{"formula": "CdHgSe2", "sg": "P3m1", "xc": "HSE06", "computed smallest direct gap [eV]": 0.203}
{"formula": "Mn3Fe3Ni2", "sg": "P4mm", "xc": "PBEsol", "remark": "doubtful", "density of states within about 0.2 eV of the Fermi level [states/eV per atom]": 1.227, "spin polarisation near the Fermi level [%]": 7.22, "largest spin moment on one atom [μB]": 1.828}
{"formula": "TaS2", "case": "2D sheet", "xc": "PBE", "lattice constant a [Å]": 3.379, "mean distance to the nearest neighbour [Å]": 2.482, "height between the outermost atoms [Å]": 3.069, "shortest distance from Ta to its first shell of neighbours [Å]": 2.482, "longest distance from Ta to its first shell of neighbours [Å]": 2.482}
{"formula": "ordered Sr0.5Ba0.5TiO3", "sg": "P4/mmm", "case": "at the lattice parameters of SrBaHf2O6", "xc": "PBE", "computed band gap [eV]": 1.5, "experiment": "Sr0.5Ba0.5TiO3 (alloy, Pm-3m): optical gap = 3.2 eV (film, spin-coated at 8000 rpm on Si, annealed at 850 C, Tauc plot from reflectance)"}
{"formula": "HfWO5", "sg": "C2", "xc": "PBEsol", "volume [Å³/atom]": 12}
{"formula": "Ti3InO6", "sg": "R3", "xc": "PET-OMat-S (machine-learned potential)", "volume [Å³/atom]": 11}
{"formula": "W2MoO9", "sg": "Cmmm", "case": "ε_[001] = -0.8%, uniaxial", "xc": "PBE", "volume [Å³/atom]": 15}
{"formula": "ordered Hf0.5Zr0.5Si", "sg": "P21/m", "xc": "WC", "volume [Å³/atom]": 17}
{"formula": "Y3InN4", "sg": "R-3m", "xc": "WC", "energy of formation [eV/atom]": -1.6}
{"formula": "FeNiB", "sg": "Ima2", "case": "+3.6% biaxial strain parallel to (001)", "xc": "WC", "net moment [μB/atom]": 0.7}
{"formula": "ordered Cd0.25Hg0.25Mg0.5Se", "sg": "Pmm2", "xc": "PET-OMAD-S (machine-learned potential)", "shear modulus (Hill average) [GPa]": 13.07, "Young's modulus (Hill average) [GPa]": 35.94}
{"formula": "ordered Ta0.25Nb0.75Co2", "sg": "P3m1", "case": "ferromagnetic configuration", "xc": "vdW-DF", "density of states within about 0.4 eV of the Fermi level [states/eV per atom]": 1.460, "spin polarisation near the Fermi level [%]": -4.44, "largest spin moment on one atom [μB]": 0.365}